[HSE06] CoFeBi2O8 (Cmmm, no. 65) (remark: doubtful: the run may have ended in a false, metastable or unconverged electronic or spin state): maximum local spin moment = 2.490 μB
[PBEsol+SOC] RuAgF6 (R-3, no. 148): maximum local spin moment = 2.013 μB, maximum magnitude of the site-projected orbital moment = 0.036 μB